First-principles data

r2SCAN predicts that Ge$_{3}$C [P6$_{3}$mc] (remark: doubtful) has a DOS within ~0.4 eV of E$_{F}$ of 0.152 states/eV per atom.
PET-OMat-S (machine-learned potential) gives ordered BaSi$_{1.75}$Ge$_{0.25}$ [C2] a heat of formation of -0.34 eV per atom.
PBE gives a (11$\bar{2}$0)-oriented Si$_{2}$CGe surface [P3m1] (8.7 Å thick film) a surface energy per unit area of 0.21 J/m2.
PBE gives WSBr [F$\bar{4}$3m] a heat of formation of -0.62 eV per atom.
PBEsol predicts that CoNi$_{3}$Pd$_{4}$ intermetallic [R$\bar{3}$m] has a unit-cell parameter a of 5.310 Å and a lattice parameter c of 12.54 Å.
PBEsol+D3 predicts that ordered In$_{0.5}$Ga$_{0.25}$Al$_{0.25}$Sb [P$\bar{4}$m2] has a calculated ε(lowest unoccupied) − ε(highest occupied) of 0.057 eV.
LDA predicts that a sheet of HfVTe4 [P2/m] (1 layer) (remark: doubtful: it includes the strain energy of another functional's geometry) has a heat of formation of -0.44 eV per atom.
PBE gives a (001) film of NiGe (about 9 Å thick, with Si for the outermost Ge) a DOS within ~0.2 eV of E$_{F}$ of 0.456 states/eV per atom.
MACE-MPA-0 (machine-learned potential) gives a Bi$_{Ge}$ center in GeSi$_{11}$ [P3m1] (1 out of 4) a substitution energy of 1.30 eV.
r2SCAN predicts that the (010) surface of WMo [Cmmm] (13.5 Å film) (remark: doubtful: it includes the strain energy of another functional's geometry) has a surface energy per unit area of 3.22 J/m2.
r2SCAN gives the (100) surface of TiIrSi$_{2}$ (titanium iridium silicide) [Pmn2$_{1}$] (3.9 Å thick film) an E$_{vac}$ − E$_{F}$ of 4.76 eV.
PBE predicts that ordered Hf$_{0.5}$Ti$_{0.5}$Si$_{0.5}$Ge$_{0.5}$O$_{4}$ [I$\bar{4}$m2] has a bulk modulus of 209 GPa.